{"compound": "clean m-HfO₂(001)", "system": "surface Hf atom (bonded to 6 O; 0.8 Å below the adsorbate-free surface's top heavy atom) beside reacted HF (split into F (on Hf) and H (on O)), surface coverage 0.95 nm⁻²", "method": "PBEsol ΔSCF on r2SCAN+rVV10 geometries", "remark": "its lab check passed, but had no case like this; the surface is metastable, as it has a lower form; its calibration, in a metal, may not carry over; other products may be lower; less sure for a transition metal in a compound", "core-level Hf 4f7/2 binding energy (from the vacuum level of the adsorbate-free surface, calibrated to one measured line) [eV]": 21.86}